DFT results

SrZrSO$_{6}$ (P312, no. 149)
functional: DFT (PBEsol)
lowest ω$_{opt}$(Γ) (< 0 if imaginary): 43.08 cm^-1
direction-averaged optical dielectric constant: 3.764
static refractive index n(0) averaged over directions: 1.940
optical anisotropy Δn (n$_{e}$ − n$_{o}$): -0.265